Q: What does PBE+D3(BJ) give for W2Re2S7Se [Pm]?
A: The crystal density is 8.237 g cm⁻³, the mean nearest-neighbour (NN) spacing is 2.401 Å, the cell length a is 5.497 Å, the b lattice parameter is 3.144 Å, the unit-cell parameter c is 12.31 Å and the lattice parameter β (conventional cell) is 98.53 deg.

Q: What does DFT-PBEsol give for zinc-blende SiGe [F-43m]?
A: The crystal density is 3.897 g cm⁻³, the mean nearest-neighbour (NN) spacing is 2.407 Å, the mean nearest-neighbour (NN) distance of silicon for a coordination number of 4 is 2.407 Å and the mean nearest-neighbour (NN) distance of germanium for a coordination number of 4 is 2.407 Å.

Task: estimate the DFT-r2SCAN result for Pb6SeS2Te3 [Cm].
Answer: crystal density 7.806 g cm⁻³, mean nearest-neighbour (NN) spacing 2.997 Å, cell length a 23.08 Å, b lattice parameter 4.447 Å, unit-cell parameter c 7.765 Å and lattice parameter β (conventional cell) 109.2 deg

Task: estimate the DFT-PBEsol result for Lu4O3S3 [Pm].
Answer: crystal density 8.059 g cm⁻³, mean nearest-neighbour (NN) spacing 2.322 Å, cell length a 6.274 Å, b lattice parameter 3.676 Å, unit-cell parameter c 7.570 Å and lattice parameter β (conventional cell) 95.00 deg

Task: estimate the DFT-PBE result for Y3Ag3Pb2Si [P-62m].
Answer: crystal density 8.129 g cm⁻³, mean nearest-neighbour (NN) spacing 2.880 Å, cell length a 7.451 Å, unit-cell parameter c 4.388 Å, mean nearest-neighbour (NN) distance of lead for a coordination number of 9 3.092 Å and mean nearest-neighbour (NN) distance of silicon for a coordination number of 9 2.845 Å

Q: What does DFT-PBE give for Hf2SnSiO8 [Pmm2]?
A: The crystal density is 3.316 g cm⁻³, the mean nearest-neighbour (NN) spacing is 1.804 Å, the cell length a is 6.001 Å, the b lattice parameter is 6.097 Å, the unit-cell parameter c is 8.646 Å and the mean nearest-neighbour (NN) distance of silicon for a coordination number of 4 is 1.635 Å.

Q: What does DFT-PBEsol give for Mg6TeSe5 [P31m]?
A: The crystal density is 3.397 g cm⁻³, the mean nearest-neighbour (NN) spacing is 2.585 Å, the cell length a is 7.405 Å, the unit-cell parameter c is 6.879 Å, the mean nearest-neighbour (NN) distance of tellurium for a coordination number of 4 is 2.770 Å and the mean nearest-neighbour (NN) distance of selenium for a coordination number of 4 is 2.576 Å.

Q: What does DFT-PBEsol give for Na6I5Cl [C2/m]?
A: The crystal density is 3.623 g cm⁻³, the mean nearest-neighbour (NN) spacing is 3.024 Å, the cell length a is 7.692 Å, the b lattice parameter is 13.31 Å, the unit-cell parameter c is 7.675 Å and the lattice parameter β (conventional cell) is 109.5 deg.